Simulation summary

a Si dangling bond (backed by two Ge and one O) with added OH near the interface of HfO2/SiO2 on Si0.75Ge0.25(001) strained to Si, 0.4 Å into the Si0.75Ge0.25 from interface 4, the lower (001) face of Si0.75Ge0.25 against SiO2 | hybrid DFT (HSE06) (remark: one site in one model; shallow levels aren't counted; a lower structure may be missing) | equilibrium defect charge state across the full band gap of Si₀.₇₅Ge₀.₂₅: 0.00 e
O vacancy near the interface of SiO₂ on Si₀.₇₅Ge₀.₂₅(001) strained to Si, in Si₀.₇₅Ge₀.₂₅, 0.2 Å from interface 2, bonded to 2 Si atoms | hybrid DFT (HSE06) (remark: one site in one model; shallow levels aren't counted) | equilibrium defect charge state across the full band gap of Si₀.₇₅Ge₀.₂₅: 0.00 e